Computed values

When the v_Sr[0] defect in CeSrN2 in R-3m (28-atom cell, μi = μi(pure element)) is calculated with HSE06 (remark: doubtful: it includes the strain energy of another functional's geometry), the defect formation energy is 5.32 eV. When the Zn_Au[0] defect (site 2 of 6) in Zn2Au10Sr in P-1 (26-atom cell, μi = μi(pure element)) is calculated with LDA (remark: doubtful: it includes the strain energy of another functional's geometry), the defect formation energy is -0.37 eV. We ran LDA on a neutral O vacancy (site 5 of 5) in Al2Ge2O7 in P21/m (44-atom cell, from the pure elements) (remark: doubtful: it includes the strain energy of another functional's geometry) and found that its defect formation energy is 4.39 eV. We ran HSE06 on the In_Ga[0] defect (site 1 of 2) in GaInN2 in Cc (32-atom cell, μi = μi(pure element)) (remark: doubtful: it includes the strain energy of another functional's geometry) and found that its defect formation energy is 1.22 eV. When the v_S[0] defect (next to 2 Cu and 1 S) in CuAgS6 in P-1 (32-atom cell, μi = μi(pure element)) is calculated with LDA (remark: doubtful: it includes the strain energy of another functional's geometry), the defect formation energy is 0.74 eV. We ran r2SCAN+SOC on the H_i[0] defect in IrRuLaP2 in P4/nmm (30-atom cell, μi = μi(pure element)) (remark: doubtful: it includes the strain energy of another functional's geometry) and found that its defect formation energy is 0.59 eV. We ran r2SCAN+SOC on the v_Ru[0] defect in RuSrSi3 in I4mm (25-atom cell, μi = μi(pure element)) (remark: doubtful: it includes the strain energy of another functional's geometry) and found that its defect formation energy is 1.96 eV. We ran PET-MAD-S 1.6 (machine-learned potential) on the v_Nb[0] defect (site 1 of 3) in RuNb5 in P4/mmm (niobium-rich, 24 atoms/cell) and found that its defect formation energy is 2.72 eV.